Computed values

We ran r2SCAN+rVV10 on Pb(SeH)Br (C2/m) and found that its lead 6s occupation number per atom is 2.0, its VBM-referenced center of mass of the occupied Pb 6s partial DOS is -7.05 eV, its lead 6p occupation number per atom is 1.5, its hydrogen 1s occupation number per atom is 0.6, its VBM-referenced center of mass of the occupied H 1s partial DOS is -4.46 eV and its selenium 4p occupation number per atom is 4.4.
When BaAuAlSn2 (I4mm) is calculated with r2SCAN meta-GGA, the C_abs/V of a small sphere in water (400–700 nm) is 15 μm²/μm³ and the C_abs/V of a small sphere in water (700–1350 nm) is 5.4 μm²/μm³.
When Rb4InBr5 (I4, No. 79) is calculated with r2SCAN+rVV10, the m* of holes parallel to the (001) plane is 21 mₑ and the mh* along c is 0.41 mₑ.
We ran r2SCAN meta-GGA on Ba2RhPt3As4 (P-4m2, No. 115) and found that its C_abs/V of a small sphere in water (400–700 nm) is 22 μm²/μm³ and its C_abs/V of a small sphere in water (700–1350 nm) is 7.2 μm²/μm³.
We ran r2SCAN + spin-orbit coupling on Rb2CeBr8 (C2/m, No. 12) and found that its SOC-induced valence-band spin splitting is 0.00 meV, its spin-splitting parameter α of the valence band is 0.00 eV Å, its spin splitting ΔCB is 0.00 meV and its conduction band spin splitting parameter αc is 0.00 eV Å.
When GdNi2P2 (I4/mmm, No. 139) is calculated with r2SCAN meta-GGA, the electronic DOS at the Fermi energy is 0.31 per eV per atom.
We ran r2SCAN meta-GGA on CaCo5Zn7 (Imm2, No. 44) and found that its electric field gradient Vzz at Ca is 1.96 ×10²¹ V/m², its asymmetry parameter of the electric field gradient at Ca is 0.26, its absolute value of the nuclear quadrupole coupling constant of calcium is 1.93 MHz and its highest-frequency Ca NQR line is 0.411 MHz.
We ran r2SCAN+rVV10 on FrMgBr3 (P63/mmc) and found that its electron effective mass mn* (density of states) is 0.29 mₑ, its 300 K effective density of conduction-band states NC is 3.8e+18 per cm³, its energy offset of the second conduction band from the first is 1.10 eV, its hole eff. mass is 1.8 mₑ, its DOS effective mass m*_DOS (holes) is 1.6 mₑ and its hole effective density of states (Nv) at 300 K is 5.1e+19 per cm³.
When RbTbZnTe3 (Cmcm) is calculated with r2SCAN+rVV10, the single-crystal elastic constant C11 is 60.4 GPa, the single-crystal elastic constant C12 is 14.2 GPa, the single-crystal elastic constant C13 is 9.4 GPa, the single-crystal elastic constant C22 is 28.0 GPa, the single-crystal elastic constant C23 is 10.1 GPa and the single-crystal elastic constant C33 is 69.7 GPa.
When Ba6Sb2NSe (P21/c) is calculated with r2SCAN+rVV10, the electric field gradient Vzz at Sb is -3.55 ×10²¹ V/m², the asymmetry parameter of the electric field gradient at Sb is 0.51, the absolute value of the nuclear quadrupole coupling constant of antimony is 46.6 MHz, the highest-frequency Sb NQR line is 13.4 MHz, the electric field gradient Vzz at N is -1.28 ×10²¹ V/m² and the asymmetry parameter of the electric field gradient at N is 0.59.
When Sc3CSe2 (Immm, No. 71) is calculated with r2SCAN meta-GGA, the average Bader volume of Sc is 10.6 Å^3, the average Bader volume of C is 20.3 Å^3 and the average Bader volume of Se is 27.2 Å^3.
We ran r2SCAN+rVV10 on La2PtSe (R-3m) and found that its electric field gradient Vzz at La is -7.26 ×10²¹ V/m², its asymmetry parameter of the electric field gradient at La is 0.00, its absolute value of the nuclear quadrupole coupling constant of lanthanum is 36.2 MHz, its highest-frequency La NQR line is 7.75 MHz, its electric field gradient Vzz at Se is 0.12 ×10²¹ V/m² and its asymmetry parameter of the electric field gradient at Se is 0.00.
When RbTl2UTe4 (P2/m) is calculated with r2SCAN+rVV10, the N(EF) including spin-orbit coupling is 0.52 per eV per atom.
When BaPdZnSb2 (P4/nmm, No. 129) is calculated with r2SCAN+rVV10, the Im ε_inter at ħω = 0.5 eV is 58, the Im ε_inter at ħω = 0.75 eV is 30, the Im ε_inter at ħω = 1 eV is 20, the Im ε_inter at ħω = 1.25 eV is 16, the Im ε_inter at ħω = 1.5 eV is 11 and the Im ε_inter at ħω = 2 eV is 11.
When TaRuAs (Pnma, No. 62) is calculated with r2SCAN meta-GGA, the free-carrier plasma frequency is 1.97 eV, the square root of the mean-square Fermi velocity is 3.26 ×10⁵ m/s, the interconnect figure of merit ρλ is 42.7 ×10⁻¹⁶ Ω m², the smallest principal plasma frequency is 1.55 eV, the largest intraband plasma frequency is 2.23 eV and the ρλ along the most favorable axis is 36.3 ×10⁻¹⁶ Ω m².
We ran r2SCAN meta-GGA on YPdZn (P-62m, No. 189) and found that its single-crystal elastic constant C11 is 131 GPa, its single-crystal elastic constant C12 is 76.8 GPa, its single-crystal elastic constant C13 is 83.5 GPa, its single-crystal elastic constant C33 is 115 GPa and its single-crystal elastic constant C44 is 29.3 GPa.
When Cs4AgAuO (P2_1/m, No. 11) is calculated with r2SCAN meta-GGA, the formation enthalpy is -0.52 eV per atom.
When W2Mn3Si (R-3m, No. 166) is calculated with r2SCAN meta-GGA, the single-crystal elastic constant C11 is 478 GPa, the single-crystal elastic constant C12 is 152 GPa, the single-crystal elastic constant C13 is 127 GPa, the single-crystal elastic constant C33 is 503 GPa, the single-crystal elastic constant C44 is 141 GPa and the single-crystal elastic constant C14 is 2.9 GPa.
We ran r2SCAN meta-GGA on CaTeO4 (P21/c) and found that its single-crystal elastic constant C11 is 161 GPa, its single-crystal elastic constant C12 is 85.7 GPa, its single-crystal elastic constant C13 is 69.6 GPa, its single-crystal elastic constant C22 is 203 GPa, its single-crystal elastic constant C23 is 95.2 GPa and its single-crystal elastic constant C33 is 280 GPa.
When LaPd2O4 (I4_1/a, No. 88) is calculated with r2SCAN meta-GGA, the lanthanum 5d occupation number per atom is 1.1, the mean energy of the filled lanthanum 5d states measured from the Fermi level is -3.66 eV, the lanthanum 4f occupation number per atom is 0.2, the mean energy of the filled lanthanum 4f states measured from the Fermi level is -2.44 eV, the palladium 4d occupation number per atom is 8.4 and the mean energy of the filled palladium 4d states measured from the Fermi level is -2.78 eV.
We ran r2SCAN meta-GGA on Fe2CuGe2 (Pmma, No. 51) and found that its mean imaginary dielectric constant ε₂ due to interband transitions at wavelengths of 800 to 2500 nm is 30.
We ran HSE06 hybrid DFT on Rb3MnGe2Br9 (P-3m1) and found that its magnitude of the largest Mn magnetic moment within atomic spheres is 4.51 Bohr magnetons.
We ran r2SCAN+rVV10 on AuI7 (P-1, No. 2) and found that its formation enthalpy is -0.01 eV per atom.
We ran r2SCAN meta-GGA on La2RuAgZn (P21/m) and found that its CIELAB lightness L* is 80, its CIE 1976 a* coordinate is 0.00, its CIE b* is 0.00 and its colour coordinate C* (CIELAB) is 0.00.
When VCo2Pt6 (Fmmm, No. 69) is calculated with r2SCAN meta-GGA, the free-carrier plasma frequency is 5.22 eV, the square root of the mean-square Fermi velocity is 5.05 ×10⁵ m/s, the interconnect figure of merit ρλ is 10.6 ×10⁻¹⁶ Ω m², the smallest principal plasma frequency is 3.75 eV, the largest intraband plasma frequency is 5.83 eV and the ρλ along the most favorable axis is 8.57 ×10⁻¹⁶ Ω m².
We ran HSE06 hybrid DFT on La2ZnSn2 (C2/m, No. 12) and found that its calculated energy gap including spin-orbit interaction is 0.00 eV.
When Ca2ZnSb (Amm2, No. 38) is calculated with r2SCAN+rVV10, the unscreened Drude plasma frequency ħω_p is 2.59 eV, the minimum unscreened plasma energy over polarizations is 1.03 eV, the lowest bulk plasmon energy is 12.50 eV, the percentage of solar radiation absorbed by an opaque slab is 57 %, the T_vis of a 10 nm film is 28 % and the energy width ΔE of the hyperbolic window is 0.88 eV.
When Cs2UW3O12 (P2/m, No. 10) is calculated with r2SCAN+U, the total ms (with SOC) is 0.93 μB per formula unit.
We ran r2SCAN meta-GGA on Mg3Au3Ga8 (Immm, No. 71) and found that its electronic DOS at the Fermi energy is 0.19 per eV per atom.
We ran r2SCAN+rVV10 on BTe3O3F15 (P6_3/m, No. 176) and found that its electric field gradient Vzz at O is 13.1 ×10²¹ V/m², its asymmetry parameter of the electric field gradient at O is 0.19, its absolute value of the nuclear quadrupole coupling constant of oxygen is 8.11 MHz and its highest-frequency O NQR line is 2.42 MHz.
We ran r2SCAN meta-GGA on Ta2Co5ZnB2 (P4/mbm, No. 127) and found that its single-crystal elastic constant C11 is 348 GPa, its single-crystal elastic constant C12 is 121 GPa, its single-crystal elastic constant C13 is 209 GPa, its single-crystal elastic constant C33 is 320 GPa, its single-crystal elastic constant C44 is 166 GPa and its single-crystal elastic constant C66 is 135 GPa.
We ran r2SCAN+U on LiMo6Cl13 (P-1, No. 2) and found that its convex hull distance ΔE_hull is 289 meV/atom and its crystallographic density Dx is 3.24 g/cm³.